Computed values

| Crystal | Space group | Theory | Remark | ΔH_mix relative to In₅CN₄ (I4/m) and In₅CP₄ (I4/m) [meV per atom] |
|---|---|---|---|---|
| In₅CPN₃ | Cm, #8 | DFT-PBEsol | doubtful: the cell and its end members may not have kept one structure | 84.65 |
| In₅CP₃N | Cm, #8 | PET-OMAD-S (machine-learned potential) | doubtful: the cell and its end members may not have kept one structure | 63.33 |